Calculated properties

Task: estimate the r2SCAN result for orthorhombic Sc3Zr2N5 (space group Immm) (spin-orbit: if heavy).
Answer: resistivity at 300 K of a square wire 8 nm wide in r2SCAN, with any correction for spin-orbit coupling 20.3 μΩ cm

Q: What does r2SCAN give for orthorhombic Pd2B (space group Pnnm)?
A: The resistivity at 300 K of a square wire 8 nm wide in r2SCAN, with any correction for spin-orbit coupling is 18.0 μΩ cm, the Drude lifetime of the electrons at 300 K in r2SCAN, with any correction for spin-orbit coupling is 12.8 fs, the phonon-limited resistivity at 77 K by Ziman's formula in r2SCAN, with any correction for spin-orbit coupling is 2.11 μΩ cm, the plasma energy in r2SCAN, with any correction for spin-orbit coupling is 5.84 eV, the rise of the phonon-limited resistivity with temperature at 300 K in r2SCAN, with any correction for spin-orbit coupling is 0.369 % per K and the ratio of the highest to the lowest resistivity by direction is 2.96.

Task: estimate the r2SCAN result for tetragonal Sc5PS4 (space group I4/m) (spin-orbit: if heavy).
Answer: resistivity at 300 K of a square wire 8 nm wide in r2SCAN, with any correction for spin-orbit coupling 29.8 μΩ cm

Task: estimate the r2SCAN result for orthorhombic ZrNb2Be2Ge2 (space group Immm) (spin-orbit: if heavy).
Answer: resistivity at 300 K of a square wire 8 nm wide in r2SCAN, with any correction for spin-orbit coupling 58.2 μΩ cm

Task: estimate the r2SCAN result for Ti3O2 (space group R-3c) (spin-orbit: if heavy).
Answer: resistivity at 300 K of a square wire 8 nm wide in r2SCAN, with any correction for spin-orbit coupling 88.5 μΩ cm

Q: What does r2SCAN give for trigonal CoCu3Al6 (space group P-3m1) (spin-orbit: if heavy)?
A: The resistivity at 300 K of a square wire 8 nm wide in r2SCAN, with any correction for spin-orbit coupling is 26.4 μΩ cm.

Q: What does r2SCAN give for Na7ScSe2 (space group R-3m) (spin-orbit: if heavy)?
A: The resistivity at 300 K of a square wire 8 nm wide in r2SCAN, with any correction for spin-orbit coupling is 19.3 μΩ cm.

Q: What does r2SCAN give for tetragonal Sc2RhIn (space group P4/mmm) (spin-orbit: if heavy)?
A: The resistivity at 300 K of a square wire 8 nm wide in r2SCAN, with any correction for spin-orbit coupling is 40.8 μΩ cm.

Task: estimate the r2SCAN result for Ru4AlSi3 (space group P4/mmm) (spin-orbit: if heavy).
Answer: resistivity at 300 K of a square wire 8 nm wide in r2SCAN, with any correction for spin-orbit coupling 17.0 μΩ cm

Task: estimate the r2SCAN result for cubic Sc2ZnAl (space group Fm-3m) (spin-orbit: if heavy).
Answer: resistivity at 300 K of a square wire 8 nm wide in r2SCAN, with any correction for spin-orbit coupling 43.4 μΩ cm

Task: estimate the r2SCAN result for monoclinic Zr2CuGa3 (space group Cm).
Answer: resistivity at 300 K of a square wire 8 nm wide in r2SCAN, with any correction for spin-orbit coupling 50.9 μΩ cm, Drude lifetime of the electrons at 300 K in r2SCAN, with any correction for spin-orbit coupling 14.7 fs, phonon-limited resistivity at 77 K by Ziman's formula in r2SCAN, with any correction for spin-orbit coupling 4.79 μΩ cm, plasma energy in r2SCAN, with any correction for spin-orbit coupling 3.30 eV, rise of the phonon-limited resistivity with temperature at 300 K in r2SCAN, with any correction for spin-orbit coupling 0.361 % per K and ratio of the highest to the lowest resistivity by direction 2.22

Task: estimate the r2SCAN result for rhombohedral ScZr4C4O (space group R3m).
Answer: resistivity at 300 K of a square wire 8 nm wide in r2SCAN, with any correction for spin-orbit coupling 50.1 μΩ cm, Drude lifetime of the electrons at 300 K in r2SCAN, with any correction for spin-orbit coupling 13.0 fs, phonon-limited resistivity at 77 K by Ziman's formula in r2SCAN, with any correction for spin-orbit coupling 2.31 μΩ cm, plasma energy in r2SCAN, with any correction for spin-orbit coupling 3.23 eV, rise of the phonon-limited resistivity with temperature at 300 K 0.476 % per K and ratio of the highest to the lowest resistivity by direction in r2SCAN, with any correction for spin-orbit coupling 4.26

Task: estimate the r2SCAN result for hexagonal Mo2NiP3 (space group P63/mmc) (spin-orbit: if heavy).
Answer: resistivity at 300 K of a square wire 8 nm wide in r2SCAN, with any correction for spin-orbit coupling 29.5 μΩ cm

Task: estimate the r2SCAN result for cubic Cu7Al (space group Fm-3m).
Answer: resistivity at 300 K of a square wire 8 nm wide in r2SCAN, with any correction for spin-orbit coupling 13.3 μΩ cm, Drude lifetime of the electrons at 300 K in r2SCAN, with any correction for spin-orbit coupling 22.3 fs, phonon-limited resistivity at 77 K by Ziman's formula in r2SCAN, with any correction for spin-orbit coupling 0.52 μΩ cm, plasma energy in r2SCAN, with any correction for spin-orbit coupling 7.89 eV, rise of the phonon-limited resistivity with temperature at 300 K in r2SCAN, with any correction for spin-orbit coupling 0.367 % per K and ratio of the highest to the lowest resistivity by direction in r2SCAN, with any correction for spin-orbit coupling 1.00

Q: What does r2SCAN give for orthorhombic Ni2Ge (space group Pnma) (spin-orbit: if heavy)?
A: The resistivity at 300 K of a square wire 8 nm wide in r2SCAN, with any correction for spin-orbit coupling is 33.3 μΩ cm.

Task: estimate the r2SCAN result for tetragonal CoAl4Ge (space group I4/mcm) (spin-orbit: if heavy).
Answer: resistivity at 300 K of a square wire 8 nm wide in r2SCAN, with any correction for spin-orbit coupling 27.0 μΩ cm

Task: estimate the r2SCAN result for hexagonal MgTiB4 (space group P6/mmm) (spin-orbit: if heavy).
Answer: resistivity at 300 K of a square wire 8 nm wide in r2SCAN, with any correction for spin-orbit coupling 19.8 μΩ cm

Task: estimate the r2SCAN result for cubic Sc3GaN (space group Pm-3m) (spin-orbit: if heavy).
Answer: resistivity at 300 K of a square wire 8 nm wide in r2SCAN, with any correction for spin-orbit coupling 49.4 μΩ cm

Q: What does r2SCAN give for fluorite-type CuAl2 (spin-orbit: if heavy)?
A: The resistivity at 300 K of a square wire 8 nm wide in r2SCAN, with any correction for spin-orbit coupling is 12.6 μΩ cm.

Task: estimate the r2SCAN result for orthorhombic Ti3Zn4Al5 (space group Pmmm) (spin-orbit: if heavy).
Answer: resistivity at 300 K of a square wire 8 nm wide in r2SCAN, with any correction for spin-orbit coupling 23.7 μΩ cm

Task: estimate the r2SCAN result for cubic Co2Be11 (space group I-43m) (spin-orbit: if heavy).
Answer: resistivity at 300 K of a square wire 8 nm wide in r2SCAN, with any correction for spin-orbit coupling 52.2 μΩ cm

Q: What does r2SCAN give for cubic LiCuBe4 (space group F-43m) (spin-orbit: if heavy)?
A: The resistivity at 300 K of a square wire 8 nm wide in r2SCAN, with any correction for spin-orbit coupling is 40.9 μΩ cm.

Q: What does r2SCAN give for trigonal Sr2N (space group P-3m1)?
A: The resistivity at 300 K of a square wire 8 nm wide in r2SCAN, with any correction for spin-orbit coupling is 27.8 μΩ cm, the Drude lifetime of the electrons at 300 K in r2SCAN, with any correction for spin-orbit coupling is 91.1 fs, the phonon-limited resistivity at 77 K by Ziman's formula in r2SCAN, with any correction for spin-orbit coupling is 1.02 μΩ cm, the plasma energy in r2SCAN, with any correction for spin-orbit coupling is 2.65 eV, the rise of the phonon-limited resistivity with temperature at 300 K in r2SCAN, with any correction for spin-orbit coupling is 0.386 % per K and the ratio of the highest to the lowest resistivity by direction is 16.52.

Task: estimate the r2SCAN result for rhombohedral Ti2CN (space group R-3m) (spin-orbit: if heavy).
Answer: resistivity at 300 K of a square wire 8 nm wide in r2SCAN, with any correction for spin-orbit coupling 24.2 μΩ cm